r2SCAN-D4//ωB97X-D3(BJ) run on the gas-phase dissociation [InI3]2 → InI3 + InI3 (remark: not checked against measurements) finished: ΔE_diss(0 K) = 0.92 eV